RbNbCl$_{6}$ (R-3, #148) by DFT-HSE06 → theoretical energy band gap 3.32 eV